Task: estimate the HISS result for C49-TiSi2.
Answer: density of states N(E) averaged over approximately EF ± 0.2 eV 0.184 states/eV per atom

Task: estimate the PBEsol result for Cu2In2Sn (space group P-3m1, No. 164).
Answer: density of states N(E) averaged over approximately EF ± 0.2 eV 0.321 states/eV per atom, direction-averaged Drude plasma frequency 7.394 eV, basal-plane Drude plasma energy ħω_p 7.237 eV, Drude plasma frequency for light polarized along c 7.698 eV, orientationally averaged ρλ figure of merit 10.31 10⁻¹⁶ Ω m² and basal-plane resistivity scaling figure of merit (ρ0λ) 10.69 10⁻¹⁶ Ω m²

Task: estimate the TPSS result for TiVGe (space group P-62m).
Answer: density of states N(E) averaged over approximately EF ± 0.2 eV 0.942 states/eV per atom, spin polarization near EF 46.00 % and largest local spin magnetic moment μ_spin 0.814 Bohr magnetons

Task: estimate the PBEsol result for Nb2VMn3 (space group P4/mmm) (+2% biaxial strain in the (110) plane).
Answer: density of states N(E) averaged over approximately EF ± 0.2 eV 0.398 states/eV per atom, ΔE vs. the undeformed cell 11.56 meV per atom and ⟨σ∥⟩ (tension positive) 6.745 GPa

Q: What does r2SCAN give for ordered Ta0.5Nb2.5Ir (space group I4/mmm, No. 139)?
A: The density of states N(E) averaged over approximately EF ± 0.2 eV is 0.796 states/eV per atom, the Hill-averaged shear modulus GH is 37.61 GPa, the isotropic Young's modulus in the Voigt–Reuss–Hill (VRH) scheme is 106.8 GPa, the elastic modulus C11 is 317.1 GPa, the elastic modulus C12 is 187.8 GPa and the elastic modulus C13 is 167.4 GPa.

Q: What does HSE06 give for Zr2CoSi2 (space group C2/m) (-3% uniaxial strain along [100])?
A: The density of states N(E) averaged over approximately EF ± 0.2 eV is 0.424 states/eV per atom, the ΔE vs. the undeformed cell is 11.57 meV per atom and the axial stress under uniaxial loading (tensile positive) is -8.113 GPa.

Q: What does LAK give for Zr5TaIr2 (space group P-4m2, No. 115)?
A: The density of states N(E) averaged over approximately EF ± 0.2 eV is 1.044 states/eV per atom.

Task: estimate the r2SCAN+SOC result for Rb2KPdCl5F (space group Cm, No. 8) (remark: doubtful: the average over energy may be far from the value at the Fermi level itself, and can even change the other way).
Answer: density of states N(E) averaged over approximately EF ± 0.2 eV 0.523 states/eV per atom